First-principles data

Experimentally, HgCl2 (Pnma) has a formation enthalpy of -224.3 kJ/mol (298.15 K). optB88-vdW gives trigonal HgCl$_2$ (space group P3m1, no. 156) a formation energy from the elements of -0.73 eV/atom.
GGA-PBEsol gives In4GaP4Sb (space group Imm2) (at 3 GPa) (remark: without LO-TO splitting) a highest Γ-point phonon frequency of 341 cm^-1.
PET-MAD-S 1.6 (machine-learned potential) gives MgWS4 (space group P2/c) (-1.5% biaxial strain in the (100) plane) a mean atomic volume of 20.0 A^3/atom.
vdW-DF-cx predicts that orthorhombic La$_2$PtGa (space group Amm2, no. 38) has a computed VBM–CBM gap of 0.00 eV.
r²SCAN+SOC gives Ti4NbC4 (space group I4/m) a mean atomic volume of 11.5 A^3/atom.
HSE03 gives rhombohedral ordered Ta$_{0.8}$Nb$_{0.2}$ (space group R-3m, no. 166) an average DOS within approximately ±0.2 eV of the Fermi level of 1.166 states/eV per atom.
r²SCAN gives monoclinic CaAuO$_2$ (space group C2/m, no. 12) a formation energy from the elements of -1.74 eV/atom.
r²SCAN predicts that tetragonal Ni$_2$AuZn$_3$ (space group P4/mmm, no. 123) has a frequency of the lowest Γ-point optical mode (negative values denote imaginary frequencies) of 50.29 cm^-1.
mTASK predicts that orthorhombic ordered Ga$_{0.4}$Al$_{0.6}$As$_{0.6}$Sb$_{0.4}$ (space group Imm2, no. 44) (+3% (001) biaxial strain) has a computed VBM–CBM gap of 1.55 eV.
r²SCAN gives orthorhombic Al$_3$PAsSb (space group C222, no. 21) a formation energy from the elements of -0.50 eV/atom.
GGA-PBEsol gives tetragonal MgInZr$_8$Cu$_2$ (space group I4/mmm, no. 139) a bulk modulus K of 98 GPa.
HSE predicts that ω-Ta (space group P6/mmm, no. 191) has an average DOS within approximately ±0.2 eV of the Fermi level of 0.785 states/eV per atom and a mean Fermi velocity ⟨v$_F$⟩ of 5.399 10⁵ m/s.
HISS predicts that ZnAl4Sb4S (space group R3m) has a mean atomic volume of 27.3 A^3/atom.
GGA-PBEsol predicts that triclinic CsGaGeSeS$_3$ (space group P1, no. 1) has a mean atomic volume of 29.0 A^3/atom.
r²SCAN predicts that tetragonal Ru$_4$Zn$_2$GaGe (space group P4/mmm, no. 123) has an electrical resistivity at 300 K of 14.8 μΩ·cm.
r²SCAN predicts that Au2Ag8InSb (space group C2/m) (at 10 GPa) has a d$_{max}$ from Au to its first coordination shell of 2.941 Å and a ΔV/V$_0$ of -7.707 %.
TASK predicts that Ca2MoSeO8 (space group I-4) has a computed VBM–CBM gap of 4.53 eV.
GGA-PBEsol gives rhombohedral NaCoF$_6$ (space group R-3, no. 148) a formation energy from the elements of -1.81 eV/atom.
rSCAN predicts that Hf2TiRh (space group P4/mmm) has a mean atomic volume of 18.2 A^3/atom.
BEEF-vdW gives orthorhombic AlB$_2$N$_3$ (space group Imm2, no. 44) (at a pressure of 2 GPa) a computed minimum direct energy gap of 3.587 eV.
PET-OMat-S+D3(BJ) (machine-learned potential) predicts that trigonal In$_2$Ga$_4$As$_3$Sb$_3$ (space group P3m1, no. 156) has a second-order elastic constant C$_{44}$ of 24.34 GPa, a VRH Poisson's ratio of 0.277, an empirical Vickers hardness estimate of 4.232 GPa, an aggregate compressional wave velocity V$_P$ of 4.073 km/s, a transverse sound velocity v$_t$ of the polycrystalline aggregate of 2.261 km/s and a Debye temperature from elastic constants of 247.7 K.
HSE gives tetragonal Sc$_2$InYN$_4$ (space group P4mm, no. 99) a computed VBM–CBM gap of 1.41 eV.
PET-OMAD-S+D3(BJ) (machine-learned potential) predicts that monoclinic SrBi$_2$O$_4$ (space group C2/m, no. 12) (+1.5% (100) biaxial strain) (remark: without LO-TO splitting) has a highest Γ-point phonon frequency of 653 cm^-1.
PET-OMat-S+D3(BJ) (machine-learned potential) gives orthorhombic AuS$_2$Br (space group C222$_1$, no. 20) (remark: without LO-TO splitting) a highest Γ-point phonon frequency of 632 cm^-1.
r²SCAN+SOC gives monoclinic Mg$_2$Ge$_2$P$_3$Bi (space group C2, no. 5) an effective mass of electrons of 0.20 mₑ.
PET-OMAD-S (machine-learned potential) predicts that hexagonal Ba$_4$Cu$_3$Au (space group P-6m2, no. 187) has a mean atomic volume of 36.4 A^3/atom.
HSE06+D3(BJ) predicts that trigonal ZrPb$_2$S$_3$Se$_3$ (space group P3m1, no. 156) has a computed VBM–CBM gap of 0.29 eV.
r²SCAN+D3(BJ) gives monoclinic InAl$_2$S$_3$ (space group C2/m, no. 12) a mean atomic volume of 23.6 A^3/atom.
SevenNet-0 (machine-learned potential) gives orthorhombic Mg$_3$Te$_2$Se (space group Immm, no. 71) (remark: without LO-TO splitting) a highest Γ-point phonon frequency of 214 cm^-1.
r²SCAN-L predicts that tetragonal TiTaGe (space group I4/mmm, no. 139) has an average DOS within approximately ±0.2 eV of the Fermi level of 0.546 states/eV per atom.
GGA-PBEsol predicts that InAl3P2SbAs (space group Amm2) (at 1.5 GPa) (remark: without LO-TO splitting) has a highest Γ-point phonon frequency of 402 cm^-1.
OFR2 gives triclinic CsVOBrCl$_3$ (space group P1, no. 1) (+1% (100) biaxial strain) a mean atomic volume of 27.3 A^3/atom.